Q: What does ωB97M-V//ωB97X-D3(BJ) give for the gas-phase abstraction Ru(MeCp)2 + O → Ru(cyclo[C(CH2)CHCHCHCH])(MeCp) + OH (remark: this method missed its lab check on activation energies; a lower saddle may exist)?
A: The ΔH‡(298 K) relative to separated reactants on the triplet surface is 6.0 kJ mol⁻¹.

Q: What does HSE06 ΔSCF on r²SCAN+rVV10 geometries give for a C atom (bonded to 3 H and C; one of 2 alike) of intact adsorbed iPrOH on HfO2(001) (monoclinic, fluorinated, bridging F: 7.6 nm⁻²) (adsorbed at a surface density of 0.95 × 10¹⁴ per cm²) (remark: its lab check passed, but had no case like this; one of several forms of this termination; the surface is metastable, as it has a lower form)?
A: The C 1s core-level binding energy (CLBE, from the surface's pre-adsorption vacuum level, aligned to one measured peak) is 290.59 eV.

Q: What does optB88-vdW//rev-vdW-DF2 give for the reaction Ta(CH3)3Cl2* → Ta(CH3)2Cl2* + CH3* on Al-terminated Al3Ta(110) precovered with 17.2 H per nm² (1.4 nm² cell) (remark: the same calculation in rev-vdW-DF2 missed its lab check on clean surfaces' barriers; the surface itself rearranges; the layer rearranges into a higher form than its reference, and a lower one may exist; the search may have missed a lower arrangement of the layer; may include a further rebuilding of the surface; any barrier to entering the layer is left out; only an estimate, as no saddle converged; DFT didn't follow the whole path)?
A: The transition-state energy relative to the gas-phase reactant is 0.22 eV.

Q: What does PBEsol ΔSCF on r²SCAN+rVV10 geometries give for a C atom (in C3H9Si; bonded to 3 H and Si, and to Al of the surface) of the adsorbed product of the step SiMe3(NMe2) → SiMe3* + NMe2* on clean (10-10) surface of AlN (adsorbed at a surface density of 1.08 × 10¹⁴ per cm²) (remark: not checked against measurements; the product may have lower forms)?
A: The ΔEB(C 1s) relative to C bound to one Si and 3 H in gaseous (CH3)3SiN(CH3)2 is -0.04 eV.

Q: What does r2SCAN give for anatase TiO2 (I41/amd) with Ta at 3.12% of the Ti positions and a dopant density of 9.1 × 10²⁰ /cm³ (periodic charge-neutral doping, pristine r2SCAN lattice constants, SOC not included) (remark: the same calculation in HSE06 missed its lab check)?
A: The electron optical mass parallel to c for the rigid-band host at equal carrier concentration is 6.14 m_e and the in-plane (⊥ c) electron optical mass for the rigid-band host at equal carrier concentration is 0.615 m_e.

Task: estimate the RPBE on r²SCAN geometries result for In_Ru in a-Ru80P20 (site-averaged) (remark: the same calculation in r2SCAN missed its lab check; a learned potential made the glass; some hops end in hardly any well; only 2 sites gave a value; sites were chosen for an easy hop of the host's atom).
Answer: activation energy of the vacancy hop relative to that of Ru itself (difference in barriers minus vacancy binding) -1.00 eV

Q: What does HSE06-D3(BJ)//r²SCAN+rVV10 give for the etch step (*O)3Si(OH) + HF(g) + H2O(g) → (*O)3SiF + H2O(g) + H2O(g) (HF replacing OH, with H2O as the proton's relay) on amorphous SiO2 surface with OSiMe3 and OH coverages of 2.1 and 2.1 nm⁻², respectively (reacting Si initially has O nearest neighbors at 1.60, 1.61, 1.62 and 1.65 Å and loses its bond to the one at 1.62 Å, 1.45 nm² cell) (remark: one patch of a glass that a learned potential made; one site of one small amorphous model)?
A: The theoretical Eg of the thin slab before reaction, surface states included is 6.50 eV, the E_HOMO (slab, before reaction, vs. vacuum) is -7.68 eV, the E_LUMO (slab, before reaction, vs. vacuum) is -1.18 eV, the theoretical thin-slab band gap including surface states after the reaction step and removal of any gaseous product is 6.42 eV, the top of the slab's occupied states relative to vacuum at the end of the step, with any evolved gas removed is -7.44 eV and the vacuum-referenced energy of the slab's lowest unoccupied state after reaction and desorption of any volatile product is -1.02 eV.

Task: estimate the transition-state theory on PBEsol with r²SCAN+rVV10's prefactor result for a single W adatom on Mo(110) with Pb in a quarter of its top layer (remark: not checked against measurements; the adatom is metastable, as it's lower once it enters or rearranges the surface; the added element's arrangement is assumed; the prefactor is assumed, and may be tenfold off).
Answer: per-path rate constant for adatom exchange with a surface atom at 25 °C 2.5e-17 s⁻¹, per-path rate constant for adatom exchange with a surface atom at 100 °C 1.8e-11 s⁻¹, per-path rate constant for adatom exchange with a surface atom at 250 °C 8.1e-05 s⁻¹ and per-path rate constant for adatom exchange with a surface atom at 400 °C 0.40 s⁻¹

Task: estimate the optB86b-vdW result for a bilayer of α-In2Se3-type Al2Te3 (fourfold side up) on α-In2Se3-type Al2Te3 (fourfold side down) in AbBcA BcAaB stacking (sites lettered from the bottom, anions in capitals) (remark: not checked against measurements).
Answer: in-plane rigid-layer mode frequency 13.6 cm^-1 and rigid-layer LBM frequency 21.1 cm^-1

Q: What does r2SCAN give for an O atom (bonded to 2 In and 2 Zn; 3.37 Å from the defect) at interstitial H (charge +1; as a hydroxyl; nearest metals Zn at 2.3 Å, In at 2.7 Å, Zn at 2.8 Å, In at 2.9 Å and Zn at 3.0 Å) in a-In-Zn-O (cation ratio In:Zn = 1:2) (remark: such values missed their lab check; a learned potential made the glass; includes a lasting rearrangement of the glass)?
A: The ¹⁷O quadrupolar coupling constant C_Q is 1.69 MHz and the electric-field-gradient (EFG) asymmetry η is 0.35.

Task: estimate the r²SCAN+rVV10 result for a top Al atom (originally bonded to 3 O and 3 F) carrying 1 NH2 (the surface has 1 F fewer) on fluorinated α-Al2O3(0001) with 15.3×10¹⁴ F/cm² (surface unit cell of 1.37 nm²).
Answer: Bader charge q of the aluminum atom 2.60 e, total Bader charge on the ligands -0.79 e, Δz of the Al atom (positive outward) 0.04 Å, shortest bond length between the Al atom and the surface 1.77 Å and number of surface atoms still bonded to the Al atom 5

Task: estimate the rev-vdW-DF2 with HSE06 band edges result for a substitutional Se impurity at the O site (Se_O) in tetragonal PbTiO3 in No. 99 (at the 1b position with 1 titanium neighbors averaging 1.76 Å away, atoms exchanged with the elements in their pure form) (remark: not checked against measurements).
Answer: defect formation energy at mid-gap 4.02 eV and energetically most favorable charge state, Fermi level halfway between VBM and CBM 0.00 e

Q: What does r2SCAN give for aluminum interstitial in amorphous Hf2Si2O5N2 (EF at midgap) (remark: not checked against measurements; a learned potential made the glass)?
A: The minimum-energy charge state q is 3 e.

Q: What does HSE06 on r²SCAN geometries give for an H atom (neighbours Ga at 1.67 Å (which has 4 O), Ga at 1.89 Å (4 O); nearest O at 2.44 and 2.48 Å) at an O vacancy holding one H (charge -1; as H on metal; the missing O was bonded to 3 Ga; nearest metals Ga at 1.9 Å, Ga at 2.0 Å, Ga at 2.2 Å, Ga at 3.0 Å and Ga at 3.2 Å) in am-Ga2O3 (remark: such values missed their lab check, which had only other elements; a learned potential made the glass; metals trap two of the electrons)?
A: The ²H C_Q is 0.068 MHz and the electric-field-gradient (EFG) asymmetry η is 0.23.

Task: estimate the r²SCAN ΔSCF on HSE06 geometries result for an O atom (bonded to 4 Hf at 2.11 to 2.83 Å; 4.6 Å from the defect's centre; 5.9 Å into the amorphous HfO2 from the interface) at an O vacancy (charge +2; 5.1 Å into the amorphous HfO2 from the interface) in a stack of a-HfO2 on a-Al2O3 (remark: atoms' shifts narrowly missed their lab check; one small model of the interface; includes a wider rearrangement of the stack).
Answer: O 1s core-level shift relative to the same atom in the defect-free structure 0.35 eV

Q: What does PBEsol on HSE06 geometries give for Be in an interstitial position adjacent to a substitutional Mn impurity at the Ga site (Be_i–Mn_Ga) in GaN (charge +1, spin 5/2, about Cs symmetry, nucleus: N with 1 Be at 1.66 Å, 3 Ga at 1.98 to 2.06 Å and 1 Mn at 2.18 Å, 2.18 Å from the atom with the most spin, mean of 2 alike)?
A: The isotropic part of the nitrogen-14 hyperfine tensor is 3.32 MHz, the nitrogen-14 anisotropic hyperfine parameter (A∥ − a)/2 is 0.50 MHz, the e²Qq/h (¹⁴N) is -0.99 MHz and the ∫(ρ↑ − ρ↓) dV over the atom's Voronoi cell is 0.086 electrons.

Q: What does r²SCAN+rVV10 give for the Ag(001)/BaTiO3(001)/SrRuO3(001) capacitor, listed top to bottom, with SrO-ended SrRuO3 and tetragonal P4mm BaTiO3, in short circuit (17 cation planes thick, ending in TiO2, cubic perovskite SrRuO3 and fcc Ag strained to fit the film, abrupt single-domain model, polarized away from the top interface, reached by spontaneous reversal from the opposite polarity, planes counted from the interface that the polarization points away from) (remark: not checked against measurements)?
A: The mean net Bader charge on the cations of cation layer 1 is 2.21 e, the mean net Bader charge on the cations of cation layer 2 is 1.57 e, the mean net Bader charge on the cations of cation layer 3 is 2.28 e, the mean net Bader charge on the cations of cation layer 4 is 1.56 e, the mean net Bader charge on the cations of cation layer 5 is 2.29 e and the mean net Bader charge on the cations of cation layer 6 is 1.56 e.

Task: estimate the r²SCAN on r²SCAN+rVV10 geometries result for reacted HBr (split into Br (with no bond to the surface) and H (on O)) on hydroxylated MgO(111) surface with 13.1 bridging OH groups per nm² (adsorbed at a surface density of 1.09 × 10¹⁴ per cm²) (remark: other products may be lower).
Answer: vacuum-level shift upon adsorption (vs. the adsorbate-free surface) 2.56 eV

Q: What does r2SCAN give for the Ti_Rh-N_i pair in Rh in No. 225 (cell with 108 lattice sites, defect–defect distance 2.03 Å, 4 bridging host atoms, N 5-fold coordinated to Rh)?
A: The d_min(N-Rh) is 1.99 Å.

Q: What does transition-state theory on r²SCAN+rVV10 give for the reaction La-O + H2 → La-H + H-O of one molecule with one La-O bond in La2Si2O7 in non-crystalline form (attack at the La of one LaO8 unit, on a typical 2.53 Å bond whose leaving O is shared by 4 La at 93°, 103° and 111° to it) (remark: not checked against measurements; a learned potential made the glass; other bonds change too; no tunnelling or back reaction)?
A: The pre-exponential factor including the ZPE term at 25 °C (log10 of the value in s⁻¹) is 12.5, the pre-exponential factor including the ZPE term at 400 °C (log10 of the value in s⁻¹) is 12.7 and the pre-exponential factor including the ZPE term at 900 °C (log10 of the value in s⁻¹) is 12.7.

Q: What does HSE06-D3(BJ)//r²SCAN+rVV10 give for the etch reaction GaF3(s) + 3 C2H6(g) → Ga(C2H5)3(g) + 3 HF(g) of bulk crystalline GaF3 in R-3c (remark: only r2SCAN+rVV10 has a lab check's verdict)?
A: The overall reaction energy per atom removed is 5.42 eV.

Task: estimate the PBEsol on HSE06 geometries result for substitutional S adjacent to substitutional N (S_C–N_C) in C in No. 227 (charge +2, spin 1/2, about C3v symmetry, nucleus: N with 3 C at 1.49 Å and 1 S at 1.98 Å, part of the defect and with the most spin).
Answer: isotropic part of the nitrogen-14 hyperfine tensor 80.9 MHz, nitrogen-14 anisotropic hyperfine parameter (A∥ − a)/2 25.4 MHz, e²Qq/h (¹⁴N) -2.45 MHz and ∫(ρ↑ − ρ↓) dV over the atom's Voronoi cell 0.407 electrons

Task: estimate the r²SCAN+rVV10 result for a loss peak (mostly the Si-H stretch of SiH bonded to three Ru) in the infrared difference spectrum (after less before, reacting groups only, field normal to the surface, 20 cm-1 line width) of the step Cl* + SiH3* → SiH3Cl (earlier: SiH3Cl dissociates at its bond to Cl) on clean Ru(0001) (1.0 nm² supercell) (remark: not checked against measurements; the product may have lower forms).
Answer: per-cell reduction in infrared intensity IIR, from peak height as a single-line equivalent 27 km/mol

Task: estimate the PBEsol ΔSCF on r²SCAN+rVV10 geometries result for a C atom (bonded to 3 H and O; one of 4 alike) of intact adsorbed Hf(OMe)4 on hydroxylated anatase TiO2(001), with 4.7 terminal OH per nm² (coverage 0.78 per nm²) (remark: not checked against measurements; the real surface's full reconstruction is left out).
Answer: C 1s binding energy shift relative to C bonded to 3 H and O in gas-phase Hf(OMe)4 -0.27 eV